DFT results

| Compound | Space group | System | Functional | Chroma C* | Flat-surface absorptance averaged over the solar spectrum [%] | Visible light transmittance of a film 10 nm thick [%] | Hyperbolic bandwidth [eV] | Absolute reflectance anisotropy between polarizations at 633 nm [points] |
|---|---|---|---|---|---|---|---|---|
| ThSiS | I4/mmm, tetragonal | wavelength: 633, thickness: 10 | r²SCAN+rVV10 | 1 | 53 | 39 | 0.81 | 6 |